Computed values

We ran DFT-r2SCAN on Ca6InMg (I4/mmm) and found that its plasma frequency is 3.61 eV, its rms Fermi velocity ⟨v_F²⟩^(1/2) is 4.77 ×10⁵ m/s, its ρ·λ is 19.3 ×10⁻¹⁶ Ω m², its smallest intraband plasma frequency is 3.27 eV, its ω_p,max is 4.21 eV and its electrical resistivity times electron mean free path (ρ·λ) for transport along the best axis is 15.3 ×10⁻¹⁶ Ω m².